Computed values

crystal, system, functional, remark, P_ion (formal charges) [μC cm⁻²]
perovskite-type SrTiO3, "(110) film clamped to the lattice of SrIrO3, space group Cc, pseudocubic axes a ≤ b", DFT (PBEsol), "not checked against measurements; the cell is polar, so this may be a frozen ferroelectric's response; omits the quantum motion that keeps real SrTiO3 non-polar", 17.2
perovskite BaTiO3 with 3 Ti replaced by Zr in a supercell of 8 formula units, "one quasi-random cell, stress-free, space group Cm, pseudocubic axes a ≤ b ≤ c", DFT-LDA, "not checked against measurements; the cell is polar, so this may be a frozen ferroelectric's response; includes local shifts around the defects", 16.7
"SrTiO3 in the perovskite structure with 1 La and 1 Al substituting for Sr and Ti, respectively, per 8 f.u.", "one quasi-random cell, stress-free, space group P1, pseudocubic axes a ≤ b ≤ c", DFT-LDA, "not checked against measurements; the cell is polar, so this may be a frozen ferroelectric's response; omits the quantum motion that keeps real SrTiO3 non-polar; includes local shifts around the defects", 1.5
defective SrTiO3 in the perovskite structure with 1 O vacancy and 1 Ti-site Mg per 4 f.u., "lowest arrangement found, stress-free, space group Pm, pseudocubic axes a ≤ b ≤ c", DFT-LDA, "not checked against measurements; the cell is polar, so this may be a frozen ferroelectric's response; omits the quantum motion that keeps real SrTiO3 non-polar; includes local shifts around the defects", 9.5
perovskite SrTiO3 with 4 Sr replaced by Ca in a supercell of 8 formula units, "one quasi-random cell, (110) film at +2% biaxial strain, space group P1, pseudocubic axes a ≤ b", r²SCAN+rVV10, "not checked against measurements; the perovskite cell's tilts and polarity may come from its cation order; for one orientation of the dopants; the cell is polar, so this may be a frozen ferroelectric's response; omits the quantum motion that keeps real SrTiO3 non-polar; includes local shifts around the defects", 30.7
rutile TiO2 with 1 Ga for Ti and 1 Ta for Ti in 8 formula units, "lowest arrangement found, stress-free, space group Cm, the ideal rutile cell's axes a ≤ b", DFT (PBEsol), "not checked against measurements; the cell is polar, so this may be a frozen ferroelectric's response; undoped rutile TiO2 comes out much too soft; includes local shifts around the defects", 6.6
anatase TiO2 co-doped with 2 La and 1 Mo on Ti sites per 8 formula units, "lowest arrangement found, stress-free, space group P1, the ideal anatase cell's axes a ≤ b", DFT (PBEsol), "not checked against measurements; the anatase cell is probably only metastable; the anatase cell is partly reconstructed; the cell is polar, so this may be a frozen ferroelectric's response; includes local shifts around the defects", 9.1
rutile TiO2 with 2 Al for Ti and 1 O vacancy in 24 formula units, "lowest arrangement found, stress-free, space group Cm, the ideal rutile cell's axes a ≤ b", DFT (PBEsol), "not checked against measurements; functionals disagree on whether it's polar; the cell is polar, so this may be a frozen ferroelectric's response; undoped rutile TiO2 comes out much too soft; includes local shifts around the defects", 3.0
perovskite-type SrTiO3, "(111) film clamped to the lattice of SrNbO3, space group Cc, pseudocubic axes a ≤ b ≤ c", r²SCAN+rVV10, "not checked against measurements; the cell is polar, so this may be a frozen ferroelectric's response; omits the quantum motion that keeps real SrTiO3 non-polar", 26.1
rutile (101) TiO2/SiO2 SL, "1 and 1 cation planes in turn, stress-free, space group P21, the ideal rutile cell's axes", DFT (PBEsol), "not checked against measurements; the cell is polar, so this may be a frozen ferroelectric's response; undoped rutile TiO2 comes out much too soft", 16.3
perovskite (SrTiO3)_8 cell with Sc occupying 1 and Ta occupying 1 of the Ti positions, "lowest arrangement found, stress-free, space group Cm, pseudocubic axes a ≤ b ≤ c", DFT-LDA, "not checked against measurements; functionals give different space groups; the cell is polar, so this may be a frozen ferroelectric's response; omits the quantum motion that keeps real SrTiO3 non-polar; includes local shifts around the defects", 7.8
La-doped rutile TiO2 with 2 La replacing Ti and 1 O vacancy per 12 formula units, "lowest arrangement found, stress-free, space group P1, the ideal rutile cell's axes a ≤ b", r²SCAN+rVV10, "not checked against measurements; the rutile cell is probably only metastable; the rutile cell is partly reconstructed; the rutile cell can't hold a distortion that may lower it; an anion lies between two sites, so this means little; the cell is polar, so this may be a frozen ferroelectric's response; undoped rutile TiO2 comes out much too soft; includes local shifts around the defects", 35.3
Al-doped rutile TiO2 with 2 Al replacing Ti and 1 O vacancy per 8 formula units, "lowest arrangement found, (101) film strained 50% of the way to the lattice of MoO2, space group P1, the ideal rutile cell's axes", DFT (PBEsol), "not checked against measurements; the cell is polar, so this may be a frozen ferroelectric's response; undoped rutile TiO2 comes out much too soft; includes local shifts around the defects", 17.1
perovskite SrTiO3 with 1 Sr replaced by Ca in a supercell of 8 formula units, "stress-free, space group P1, pseudocubic axes a ≤ b ≤ c", r²SCAN+rVV10, "not checked against measurements; functionals disagree on whether it's polar; the cell is polar, so this may be a frozen ferroelectric's response; omits the quantum motion that keeps real SrTiO3 non-polar; includes local shifts around the defects", 8.8
defective CaTiO3 in the perovskite structure with 2 H_int and 1 calcium vacancy per 8-formula-unit cell, "lowest arrangement found, stress-free, space group P1, pseudocubic axes a ≤ b ≤ c", r²SCAN+rVV10, "not checked against measurements; the cell is polar, so this may be a frozen ferroelectric's response; includes local shifts around the defects", 16.9
perovskite (SrTiO3)_8 cell with Mg occupying 1 and Nb occupying 2 of the Ti positions, "lowest arrangement found, stress-free, space group P1, pseudocubic axes a ≤ b ≤ c", DFT-LDA, "not checked against measurements; the cell is polar, so this may be a frozen ferroelectric's response; omits the quantum motion that keeps real SrTiO3 non-polar; includes local shifts around the defects", 4.3
rutile TiO2 with 1 Hf for Ti in 8 formula units, "(110) film clamped to the lattice of MoO2, space group Cm, the ideal rutile cell's axes a ≤ b", r²SCAN+rVV10, "not checked against measurements; for one orientation of the dopants; the cell is polar, so this may be a frozen ferroelectric's response; undoped rutile TiO2 comes out much too soft; includes local shifts around the defects", 5.9
defective SrTiO3 in the perovskite structure with 1 O vacancy and 1 Ti-site Sr per 8 f.u., "lowest arrangement found, stress-free, space group P1, pseudocubic axes a ≤ b ≤ c", DFT-LDA, "not checked against measurements; the cell is polar, so this may be a frozen ferroelectric's response; omits the quantum motion that keeps real SrTiO3 non-polar; includes local shifts around the defects", 27.8
perovskite-type KTaO3, "(001) film at -1% biaxial strain, space group P4mm, pseudocubic axes a ≤ b", DFT (PBEsol), "not checked against measurements; functionals disagree on how polar it is; the cell is polar, so this may be a frozen ferroelectric's response; the soft mode is very sensitive to the pseudopotentials", 9.8
perovskite CaTiO3 with 1 Y for Ti and 1 Ta for Ti in 8 formula units, "lowest arrangement found, stress-free, space group P1, pseudocubic axes a ≤ b ≤ c", r²SCAN+rVV10, "not checked against measurements; the cell is polar, so this may be a frozen ferroelectric's response; includes local shifts around the defects", 5.7
Ruddlesden-Popper Sr3Ti2O7 with 1 K for Sr and 1 Ta for Ti in 2 formula units, "lowest arrangement found, stress-free, space group Amm2, the ideal Ruddlesden-Popper cell's axes a ≤ b", DFT (PBEsol), "not checked against measurements; the cell is polar, so this may be a frozen ferroelectric's response; its symmetry isn't settled; includes local shifts around the defects", 3.5
perovskite-type SrTiO3, "(111) film clamped to the lattice of SrMoO3, space group P1, pseudocubic axes a ≤ b ≤ c", DFT-LDA, "not checked against measurements; functionals give different space groups; the cell is polar, so this may be a frozen ferroelectric's response; omits the quantum motion that keeps real SrTiO3 non-polar", 12.3
perovskite SrTiO3 with 1 Sr replaced by Ba in a supercell of 4 formula units, "(111) film at 0% biaxial strain, space group Pm, pseudocubic axes a ≤ b ≤ c", DFT-LDA, "not checked against measurements; for one orientation of the dopants; the cell is polar, so this may be a frozen ferroelectric's response; its symmetry isn't settled; omits the quantum motion that keeps real SrTiO3 non-polar; includes local shifts around the defects", 9.5
perovskite-type CaTiO3, "(110) film clamped to the lattice of SrRuO3, space group Pna21, pseudocubic axes a ≤ b", r²SCAN+rVV10, "not checked against measurements; the cell is polar, so this may be a frozen ferroelectric's response", 17.1